crystal  symmetry  system  functional  ρ(300 K) [uOhm cm]
ZrTiZnGa  I-4m2  -  DFT (PBEsol)  34.6
Al$_{2}$Ru$_{3}$Ti  Cmmm  -  DFT (PBEsol)  13.7
InAgY$_{4}$  P4/mmm  -  DFT (PBEsol)  98.8
PdTi$_{6}$Sb$_{2}$  P$\bar{6}$2m  -  r2SCAN meta-GGA  66.6
TaBaO$_{3}$  Cmmm  on the lattice of SrTaO3  r2SCAN meta-GGA  8.2
CuRh3  I4/mmm  on the lattice of IrRh3  DFT (PBEsol)  14.7
Ag$_{3}$Ru$_{3}$W$_{2}$  Amm2  -  r2SCAN meta-GGA  73.4
CuCa$_{2}$B  R3m  -  DFT (PBEsol)  28.9
TiCuGe  I4/mmm  -  r2SCAN meta-GGA  13.1
AlZn  R$\bar{3}$m  -  DFT (PBEsol)  4.5
RhRuHfMg  F$\bar{4}$3m  -  r2SCAN meta-GGA  8.2
Ru4Al3Ge  Pmmm  -  DFT (PBEsol)  8.1